Simulation summary

Within HSE06 hybrid DFT, Cu₂AsS₄ in #121 is found to have a maximum absolute site-projected moment within Cu spheres of 0.19 μ_B and a maximum absolute site-projected moment within S spheres of 0.11 μ_B.
Within r2SCAN meta-GGA, SnSi₂As₄ in #111 is found to have a Si–As nearest-neighbor distance of 2.41 Å and a Sn–As nearest-neighbor distance of 2.62 Å.
Within r²SCAN+rVV10, Sn₂GeTe₃ in #164 is found to have an E(VB) − E(VB−1) of 1.06 eV.
C₄H₇N₃O₂ in #14 was studied in r²SCAN+rVV10, where its number of 2p electrons per carbon atom in filled states equals 2.4, its normalized first moment of the occupied C 2p projected density of states about the VBM equals -5.59 eV, its number of 1s electrons per hydrogen atom in filled states equals 0.5, its normalized first moment of the occupied H 1s projected density of states about the VBM equals -6.91 eV, its number of 2p electrons per oxygen atom in filled states equals 4.9 and its normalized first moment of the occupied O 2p projected density of states about the VBM equals -3.44 eV.
C6H10N2O2 in P-1 was studied in r²SCAN+rVV10, where its E(VB) − E(VB−1) equals 0.16 eV.
Cs₂InPuBr₆ in #14 was studied in r²SCAN+U, where its volume per atom equals 41.7 A^3/atom.
Within r2SCAN meta-GGA, Sr3Ru2Ge7 in Cmmm is found to have a DOS at E_F of 0.48 per eV per atom.
Within r2SCAN meta-GGA, Y₂Fe₃Si₅ in #72 is found to have a net magnetic moment μ of 0.00 μ_B/atom.
X2-Y2SiO5 in C2/c was studied in r²SCAN shifted to the HSE06 gap, where its optical absorption edge at 1 μm⁻¹ (direct transitions only) equals 6.68 eV, its calculated optical absorption onset relative to E_g equals 0.16 eV, its optical absorption edge at 10 μm⁻¹ (direct transitions only) equals 7.38 eV, its α_direct at λ = 589 nm equals 0.00 per μm and its ideal solar cell efficiency η (thickness L = 0.5 μm, direct absorption) equals 0.0 %.
Within r2SCAN meta-GGA, Sr2Au3Ga4Ge in P-4m2 is found to have a Bader partial charge averaged over Sr sites of 1.43 e, a Bader partial charge averaged over Au sites of -1.17 e, a Bader partial charge averaged over Ga sites of 0.27 e and a Bader partial charge averaged over Ge sites of -0.42 e.
TiSb₃(PO₄)₆ in #146 was studied in r²SCAN+U, where its separation of the two highest valence bands in the VBM spin channel equals 2.87 eV.
C2H2N4O3 in P21/c was studied in r²SCAN+rVV10, where its slope of E_g versus pressure equals -47.4 meV/GPa, its calculated ∂E_g/∂(ln V) equals 0.97 eV, its calculated rate of change of the minimum vertical gap with the natural logarithm of volume equals 1.12 eV and its incompressibility K equals 20.5 GPa.
Within r2SCAN meta-GGA, YScAs₂ in #166 is found to have a number of 4d electrons per yttrium atom in filled states of 2.0, a number of 3d electrons per scandium atom in filled states of 1.7, a number of 4s electrons per arsenic atom in filled states of 1.6, an occupied As 4s band center relative to the Fermi level of -10.51 eV, a number of 4p electrons per arsenic atom in filled states of 4.0 and an occupied As 4p band center relative to the Fermi level of -2.44 eV.
PdPtAu₄ in #38 was studied in r2SCAN meta-GGA, where its interband contribution to ε_2 at 0.5 eV equals 34, its interband contribution to ε_2 at 0.75 eV equals 27, its interband contribution to ε_2 at 1 eV equals 27, its interband contribution to ε_2 at 1.25 eV equals 25, its interband contribution to ε_2 at 1.5 eV equals 21 and its interband contribution to ε_2 at 2 eV equals 15.
Within r²SCAN+rVV10, Cs₂KTlBr₆ in #225 is found to have an E_hull of 34 meV per atom, a cohesive energy of the solid of 2.85 eV per atom, a density of 4.26 g cm⁻³ and a DFT+SOC formation energy of -1.465 eV per atom.
Ba₃SrCa₂Mo₂O₁₂ in #115 was studied in r2SCAN meta-GGA, where its slope of E_g versus pressure equals 12.7 meV/GPa, its calculated ∂E_g/∂(ln V) equals -1.57 eV and its incompressibility K equals 124 GPa.